Simulation summary

According to PET-OMat-S (machine-learned potential), K2Al2SeS3 (space group P1) has a transverse speed of sound in a polycrystal of 1.933 km/s and an elastic Debye temperature of 208.7 K.
According to GGA-PBEsol, TiW5PtAl (space group Pmm2) has a transverse speed of sound in a polycrystal of 2.650 km/s and an elastic Debye temperature of 355.2 K.
According to EAM (force field), Ag$_5$AlPd$_3$ (space group Imm2) has a transverse speed of sound in a polycrystal of 1.923 km/s and an elastic Debye temperature of 255.8 K.
At the MACE-MPA-0 (machine-learned potential) level, ZnInGaSnN4 (space group Pm) shows a transverse speed of sound in a polycrystal of 3.053 km/s and an elastic Debye temperature of 422.2 K.
At the PET-OMat-S (machine-learned potential) level, CoRu$_3$Sn$_6$Zr$_6$ (space group P$\bar{6}$) shows a transverse speed of sound in a polycrystal of 2.552 km/s and an elastic Debye temperature of 312.0 K.
According to GGA-PBEsol, GaMgY$_3$Zn (space group Cm) has a transverse speed of sound in a polycrystal of 2.548 km/s and an elastic Debye temperature of 296.4 K.
According to MACE-MPA-0+D3(BJ) (machine-learned potential), Ga$_{12}$S$_2$Sb$_6$Sn$_3$Te (space group Fmm2) has a transverse speed of sound in a polycrystal of 1.907 km/s and an elastic Debye temperature of 211.1 K.
At the PET-OMAD-S (machine-learned potential) level, PtAsN (space group P213) shows a transverse speed of sound in a polycrystal of 3.031 km/s and an elastic Debye temperature of 424.7 K.
At the PET-OMat-S (machine-learned potential) level, Al$_{10}$Co$_2$NbTi (space group I4/mmm) shows a transverse speed of sound in a polycrystal of 4.162 km/s and an elastic Debye temperature of 551.5 K.
At the r2SCAN meta-GGA level, InLaSeTe$_2$Zn (space group Pm) shows a transverse speed of sound in a polycrystal of 1.571 km/s and an elastic Debye temperature of 159.0 K.
At the EAM (force field) level, CuNi$_3$Pd (space group Cmcm) shows a transverse speed of sound in a polycrystal of 2.470 km/s and an elastic Debye temperature of 359.6 K.
At the PET-OMAD-S (machine-learned potential) level, Br$_6$ClIMg$_2$Rb$_4$ (space group C2/m) shows a transverse speed of sound in a polycrystal of 1.471 km/s and an elastic Debye temperature of 150.7 K.
According to GGA-PBEsol, BiNbTiZr$_5$ (space group Amm2) has a transverse speed of sound in a polycrystal of 1.948 km/s and an elastic Debye temperature of 236.7 K.
According to SevenNet-0 (machine-learned potential), Cu$_4$GeNi$_2$Sc$_2$ (space group C2/m) has a transverse speed of sound in a polycrystal of 2.049 km/s and an elastic Debye temperature of 285.0 K.
At the EAM (force field) level, AlAu$_3$NiPd$_3$ (space group C2/c) (remark: doubtful: it relaxed to a cell whose proportions differ from the given one's by over 8%) shows a transverse speed of sound in a polycrystal of 1.725 km/s and an elastic Debye temperature of 232.9 K.
At the PET-OMAD-S (machine-learned potential) level, Cu$_2$MoRu$_{10}$W$_3$ (space group Imm2) shows a transverse speed of sound in a polycrystal of 3.099 km/s and an elastic Debye temperature of 431.9 K.
According to MACE-MPA-0+D3(BJ) (machine-learned potential), BiGa$_2$Ir$_4$Nb$_4$Sb (space group I$\bar{4}$) has a transverse speed of sound in a polycrystal of 2.346 km/s and an elastic Debye temperature of 292.6 K.
According to PET-OMAD-S (machine-learned potential), Al$_2$Ga$_2$S$_2$SeTe$_3$ (space group P1) has a transverse speed of sound in a polycrystal of 2.004 km/s and an elastic Debye temperature of 220.0 K.
At the r2SCAN meta-GGA level, CaIrPtSn$_4$Sr (space group Amm2) shows a transverse speed of sound in a polycrystal of 1.977 km/s and an elastic Debye temperature of 228.7 K.
According to HSE06 hybrid DFT, B2 MoW (space group Pm-3m) has a transverse speed of sound in a polycrystal of 3.264 km/s and an elastic Debye temperature of 433.5 K.
According to MACE-MPA-0 (machine-learned potential), Ba$_5$S$_2$Se$_2$Te (space group Immm) has a transverse speed of sound in a polycrystal of 2.206 km/s and an elastic Debye temperature of 218.8 K.
At the GGA-PBEsol level, FeGa$_3$Mg$_2$ (space group P6$_3$/mmc) shows a transverse speed of sound in a polycrystal of 2.835 km/s and an elastic Debye temperature of 374.9 K.
According to PET-OMat-S (machine-learned potential), Mg4Hf4Cu3AgZn4 (space group P-43m) has a transverse speed of sound in a polycrystal of 2.393 km/s and an elastic Debye temperature of 308.6 K.
At the PET-OMat-S+D3(BJ) (machine-learned potential) level, Hg$_4$Mg$_2$S$_2$Se$_3$Te (space group P1) shows a transverse speed of sound in a polycrystal of 1.461 km/s and an elastic Debye temperature of 161.8 K.
According to GGA-PBEsol, HfS$_4$Sr$_2$ (space group Pbam) has a transverse speed of sound in a polycrystal of 2.566 km/s and an elastic Debye temperature of 294.4 K.
According to MACE-MPA-0 (machine-learned potential), La$_2$PdPtSi$_2$ (space group Pc) has a transverse speed of sound in a polycrystal of 1.846 km/s and an elastic Debye temperature of 218.6 K.
At the GGA-PBEsol level, CrN$_3$TiZr (space group I4mm) shows a transverse speed of sound in a polycrystal of 4.874 km/s and an elastic Debye temperature of 745.8 K.
According to PET-MAD-S 1.6 (machine-learned potential), Hf2Zr4GaSb2 (space group Amm2) has a transverse speed of sound in a polycrystal of 2.393 km/s and an elastic Debye temperature of 284.5 K.
According to PET-MAD-S 1.6 (machine-learned potential), C$_3$LuNY$_7$ (space group R3m) has a transverse speed of sound in a polycrystal of 2.362 km/s and an elastic Debye temperature of 277.3 K.
According to GGA-PBEsol, Ag$_3$PtTa (space group Cm) has a transverse speed of sound in a polycrystal of 2.079 km/s and an elastic Debye temperature of 274.2 K.
At the HSE06 hybrid DFT level, BaSrCa2Zn2N4 (space group Amm2) shows a transverse speed of sound in a polycrystal of 2.659 km/s and an elastic Debye temperature of 333.3 K.
According to r2SCAN meta-GGA, Ni$_9$TiYZr (space group R3m) has a transverse speed of sound in a polycrystal of 3.035 km/s and an elastic Debye temperature of 430.3 K.